## tetragonal CoIrIn₄ (space group I422, No. 97)
MACE-MPA-0 (machine-learned potential) results
formation energy referenced to the I4/mcm phases of IrIn₂ and CoIn₂: -7.222 meV per atom